DFT results

According to r2SCAN, the In–vacancy complex (InSn–VO) in rutile SnO2 (P42/mnm) (q = +1) (remark: such values missed their lab check, which had only other elements) has an initial-state Sn 3d binding-energy shift from the perfect crystal (one atom 2.7 Å from the defect's centre) of 0.84 eV, an initial-state Sn 3d binding-energy shift from the perfect crystal (one atom 3.2 Å from the defect's centre) of 0.88 eV and an initial-state Sn 3d binding-energy shift from the perfect crystal (one atom 4.0 Å from the defect's centre) of -0.02 eV.